{"formula": "Ba3CaTi4O12", "sg": "No. 229", "xc": "PBEsol+U", "remark": "doubtful: it includes the strain energy of another functional's geometry", "energy of mixing from BaTiO3 and CaTiO3 in the Pm-3m structure [meV/atom]": 7.170}